Computed values

## MgZn4S5 in P3m1
DFT-r2SCAN results
hydrogenic donor ionization energy ED: 48.9 meV
hydrogenic donor radius: 18.2 angstrom
ε_static (point-charge screening): 8.1

## (311) C15b YMgNi4 surface
RPA, on RPBE's structures results
RPA adsorption energy of CO: -2.06 eV

## ScNiP in Pnma
DFT-PBEsol results
shear modulus of elasticity: 102 GPa
elastic modulus (E): 253 GPa

## (0001) ZrAuZn surface in P6_3/mmc
DFT-r2SCAN results
remark: on (0001), with the saddle 0.56 eV below the gas
dissociative adsorption barrier of gas-phase H2O (r2SCAN): 0.00 eV